DFT results

Compound	Space group	Case	experiment	Theory	Remark	Result
niobium tungsten rhenium selenide (NbW₂ReSe₈)	Imm2, No. 44	-	-	rVV10	-	calculated largest eigenvalue gap in the neighborhood of the Fermi level 0.675 eV; calculated ε(lowest unoccupied) − ε(highest occupied) 0.675 eV
manganese zinc tungsten oxide (MnZn₂WO₆)	R3, No. 146	neutral F interstitial, 40-atom supercell	-	r2SCAN	not the ground state; doubtful	calculated largest eigenvalue gap in the neighborhood of the Fermi level 0.658 eV
AgCuGa₂Se₂Te₂	C2, No. 5	Sb-for-Te substitution, substituted fraction x = 1/10	-	HSE06	-	calculated largest eigenvalue gap in the neighborhood of the Fermi level 0.814 eV; calculated ε(lowest unoccupied) − ε(highest occupied) 0.000 eV
keatite (SiO2)	P43212	-	SiO2 (α-quartz, P3121): band gap = 8.9 eV	M08-SO	-	calculated largest eigenvalue gap in the neighborhood of the Fermi level 9.978 eV; calculated ε(lowest unoccupied) − ε(highest occupied) 9.978 eV
Cd6Se5Te	Pmm2	neutral Te-on-Se antisite (site 2 of 3), 24-atom cell	-	HSE06	-	calculated largest eigenvalue gap in the neighborhood of the Fermi level 1.302 eV; calculated ε(lowest unoccupied) − ε(highest occupied) 1.302 eV
cubic CaSiO3 perovskite	Pm-3m	Ti substituting for Ca, 1 in 8	-	HSE06	doubtful	calculated largest eigenvalue gap in the neighborhood of the Fermi level 3.014 eV
yttrium scandium oxide (Y₃ScO₆)	R-3, No. 148	-	-	rev-vdW-DF2	-	calculated largest eigenvalue gap in the neighborhood of the Fermi level 4.571 eV; calculated ε(lowest unoccupied) − ε(highest occupied) 4.571 eV
LiLa2FeO6	R-3	Zn substituting for Fe, 1 in 4	-	HSE06	not the ground state; doubtful	calculated largest eigenvalue gap in the neighborhood of the Fermi level 1.016 eV; calculated ε(lowest unoccupied) − ε(highest occupied) 1.016 eV